Computed values

compound; case; theory; remark; electrostatic potential difference at s = 1.9 Å (top vacuum minus bottom vacuum) [V]; electrostatic potential difference at s = 2.21 Å (top vacuum minus bottom vacuum) [V]; electrostatic potential difference at s = 2.53 Å (top vacuum minus bottom vacuum) [V]
two-dimensional α-type In2Se3 monolayer; at -1% biaxial strain, uniform polarization reversal at fixed lattice, starting with the fourfold metal below and sixfold above, s is the path length over all atoms; r2SCAN+rVV10; not checked against measurements; -0.61; -0.35; 0.00